[r²SCAN+rVV10] Li3ScTiV3Co5Ge5 (Cm): modulus of rigidity (G) = 101 GPa, Young's modulus = 250 GPa
[r²SCAN+rVV10] triclinic ScIn2S4 (P1): modulus of rigidity (G) = 21 GPa, Young's modulus = 55 GPa
[r²SCAN] monoclinic Nb19Ge5 (P2/m): modulus of rigidity (G) = 75 GPa, Young's modulus = 198 GPa
[r²SCAN] cubic Co3NiSi8 (Pm-3m): modulus of rigidity (G) = 85 GPa, Young's modulus = 223 GPa